| compound | space group | functional | result |
|---|---|---|---|
| LaYCu2GeSi | P3m1 | r2SCAN | unscreened free-electron (Drude) plasma energy 2.47 eV; lowest principal unscreened plasma frequency 1.65 eV; position of the lowest plasmon resonance 14.09 eV; negative of the ratio of the real to the imaginary part of the permittivity at 633 nm 0.25; absorptance averaged over the solar spectrum in the opaque limit 50 %; fraction of daylight transmitted by a 10-nm-thick film 39 % |
| Y3Sc4S8 | C2/m, No. 12 | r2SCAN | unscreened free-electron (Drude) plasma energy 4.32 eV; position of the lowest plasmon resonance 2.17 eV; photon-energy span of the clear window above the plasmon 0.00 eV; negative of the ratio of the real to the imaginary part of the permittivity at 633 nm 0.91; absorptance averaged over the solar spectrum in the opaque limit 44 %; fraction of daylight transmitted by a 10-nm-thick film 86 % |
| Cu2Si | Cmcm | r2SCAN | unscreened free-electron (Drude) plasma energy 5.56 eV; lowest principal unscreened plasma frequency 4.25 eV; position of the lowest plasmon resonance 18.05 eV; negative of the ratio of the real to the imaginary part of the permittivity at 633 nm 0.33; absorptance averaged over the solar spectrum in the opaque limit 32 %; fraction of daylight transmitted by a 10-nm-thick film 19 % |
| Y2Al3Sn4 | Cmce, No. 64 | r2SCAN | unscreened free-electron (Drude) plasma energy 3.77 eV; lowest principal unscreened plasma frequency 1.68 eV; position of the lowest plasmon resonance 13.90 eV; negative of the ratio of the real to the imaginary part of the permittivity at 633 nm 0.19; absorptance averaged over the solar spectrum in the opaque limit 33 %; fraction of daylight transmitted by a 10-nm-thick film 13 % |
| Ca2Mg5P3N2 | I4/mmm, No. 139 | r2SCAN | unscreened free-electron (Drude) plasma energy 2.11 eV; lowest principal unscreened plasma frequency 1.46 eV; position of the lowest plasmon resonance 14.79 eV; absorptance averaged over the solar spectrum in the opaque limit 74 %; fraction of daylight transmitted by a 10-nm-thick film 86 %; hyperbolic spectral bandwidth Δ(ħω) 0.00 eV |
| YPd4Au3 | Pmma | r2SCAN | unscreened free-electron (Drude) plasma energy 4.41 eV; lowest principal unscreened plasma frequency 3.12 eV; negative of the ratio of the real to the imaginary part of the permittivity at 633 nm 0.23; absorptance averaged over the solar spectrum in the opaque limit 40 %; fraction of daylight transmitted by a 10-nm-thick film 27 %; hyperbolic spectral bandwidth Δ(ħω) 0.00 eV |
| Sr3Mg2Sn9 | Immm, No. 71 | r2SCAN | unscreened free-electron (Drude) plasma energy 3.91 eV; lowest principal unscreened plasma frequency 3.46 eV; position of the lowest plasmon resonance 12.37 eV; negative of the ratio of the real to the imaginary part of the permittivity at 633 nm 0.25; absorptance averaged over the solar spectrum in the opaque limit 34 %; fraction of daylight transmitted by a 10-nm-thick film 19 % |
| ZrAuZn | P-6m2, No. 187 | r2SCAN | unscreened free-electron (Drude) plasma energy 5.23 eV; lowest principal unscreened plasma frequency 3.69 eV; position of the lowest plasmon resonance 13.08 eV; negative of the ratio of the real to the imaginary part of the permittivity at 633 nm 0.18; absorptance averaged over the solar spectrum in the opaque limit 39 %; fraction of daylight transmitted by a 10-nm-thick film 23 % |
| LaRuAl4Si2 | P4/mmm, No. 123 | r2SCAN | unscreened free-electron (Drude) plasma energy 3.59 eV; lowest principal unscreened plasma frequency 2.72 eV; position of the lowest plasmon resonance 15.69 eV; negative of the ratio of the real to the imaginary part of the permittivity at 633 nm 0.01; absorptance averaged over the solar spectrum in the opaque limit 42 %; fraction of daylight transmitted by a 10-nm-thick film 23 % |
| LaHf4Se8 | R-3m, No. 166 | r2SCAN+rVV10 | unscreened free-electron (Drude) plasma energy 3.33 eV; lowest principal unscreened plasma frequency 1.39 eV; position of the lowest plasmon resonance 1.47 eV; photon-energy span of the clear window above the plasmon 0.55 eV; absorptance averaged over the solar spectrum in the opaque limit 62 %; fraction of daylight transmitted by a 10-nm-thick film 48 % |
| Au5In4Sn | I4/m, No. 87 | r2SCAN | unscreened free-electron (Drude) plasma energy 7.91 eV; position of the lowest plasmon resonance 9.81 eV; negative of the ratio of the real to the imaginary part of the permittivity at 633 nm 1.5; absorptance averaged over the solar spectrum in the opaque limit 15 %; fraction of daylight transmitted by a 10-nm-thick film 17 %; hyperbolic spectral bandwidth Δ(ħω) 0.00 eV |
| Li2Pd3Ge | P-3m1, No. 164 | r2SCAN | unscreened free-electron (Drude) plasma energy 5.31 eV; lowest principal unscreened plasma frequency 5.00 eV; position of the lowest plasmon resonance 16.64 eV; negative of the ratio of the real to the imaginary part of the permittivity at 633 nm 0.67; absorptance averaged over the solar spectrum in the opaque limit 34 %; fraction of daylight transmitted by a 10-nm-thick film 37 % |
| TiVWMo | F-43m | r2SCAN | unscreened free-electron (Drude) plasma energy 4.59 eV; position of the lowest plasmon resonance 10.57 eV; absorptance averaged over the solar spectrum in the opaque limit 38 %; fraction of daylight transmitted by a 10-nm-thick film 19 %; average imaginary part of the interband relative permittivity (800–2500 nm) 53 |
| ScMg3Cu8 | P3m1, No. 156 | r2SCAN | unscreened free-electron (Drude) plasma energy 4.70 eV; lowest principal unscreened plasma frequency 3.75 eV; position of the lowest plasmon resonance 11.63 eV; negative of the ratio of the real to the imaginary part of the permittivity at 633 nm 0.80; absorptance averaged over the solar spectrum in the opaque limit 25 %; fraction of daylight transmitted by a 10-nm-thick film 28 % |
| CaNi2RhGa4 | R-3m, No. 166 | r2SCAN | unscreened free-electron (Drude) plasma energy 4.42 eV; lowest principal unscreened plasma frequency 2.29 eV; position of the lowest plasmon resonance 13.95 eV; negative of the ratio of the real to the imaginary part of the permittivity at 633 nm 0.33; absorptance averaged over the solar spectrum in the opaque limit 43 %; fraction of daylight transmitted by a 10-nm-thick film 35 % |
| Sc3Pt12Al | P4/mmm, No. 123 | r2SCAN | unscreened free-electron (Drude) plasma energy 4.00 eV; lowest principal unscreened plasma frequency 3.20 eV; position of the lowest plasmon resonance 21.37 eV; absorptance averaged over the solar spectrum in the opaque limit 42 %; fraction of daylight transmitted by a 10-nm-thick film 12 %; hyperbolic spectral bandwidth Δ(ħω) 0.00 eV |